RPBE predicts that diffusion of oxygen along the Σ3 (111)[1-10] symmetrical tilt grain boundary in body-centered cubic molybdenum (remark: the same calculation in r2SCAN missed its lab check) has a segregation energy relative to the most stable site in bulk Mo (negative = favourable) of -2.37 eV. RPBE gives P diffusion along the coincidence interface of Mo(001) with TiN(001) (matched at 8:9 surface cells, rotated by 45°, TiN strained by -0.7% and -0.7%) (remark: the same calculation in r2SCAN missed its lab check; an idealized interface) a segregation energy relative to the most stable site in bulk Mo (negative = favourable) of -2.41 eV.